Calculated properties

According to LDA, Nb$_{4}$CN$_{4}$ (space group I4/m) (remark: doubtful: it includes the strain energy of another functional's geometry) has an energy of mixing from Nb4N5 and Nb4C5 in the I4/m structure of 7.615 meV/atom.